Computed values

## amorphous Hf30Zr30Ta28Lu12 oxide
r²SCAN+rVV10 results
remark: a learned potential made the glass
density ρ: 7.865 g cm⁻³
tensile modulus: 129 GPa
mean cationic coordination number ⟨CN⟩: 6.35
average nearest-neighbor bond length: 2.101 Å
formation energy relative to the pure elements: -3.50 eV per atom

## a-Se-As-S (25 at.% As and 24 at.% S, balance Se)
r2SCAN results
remark: a learned potential made the glass
low-frequency dielectric constant: 8.97

## amorphous hafnium scandium oxide (Hf0.58Sc0.42O1.79)
r²SCAN with HSE06's shift results
remark: a learned potential made the glass
calculated Tauc gap: 5.38 eV
n at 633 nm: 2.088

## amorphous aluminum silicon lanthanum oxide (Al0.5Si0.42La0.08O1.71)
r2SCAN results
remark: a learned potential made the glass
calculated Eg including tail states: 4.16 eV